Simulation summary

SrYPt2As2 (strontium yttrium platinum arsenide) [P6_3/mmc]
functional: PBEsol
superconducting coherence length in the clean limit: 928 nm
product λ⟨ω²⟩ of EPC constant and mean square phonon frequency: 74 meV²
intrinsic London penetration depth: 63 nm
logarithmically averaged phonon energy ħω_log: 10.0 meV

SrOs2P2 (strontium osmium phosphide) [I4/mmm]
functional: PBEsol
superconducting coherence length in the clean limit: 919 nm
product λ⟨ω²⟩ of EPC constant and mean square phonon frequency: 181 meV²
intrinsic London penetration depth: 64 nm
logarithmically averaged phonon energy ħω_log: 11.1 meV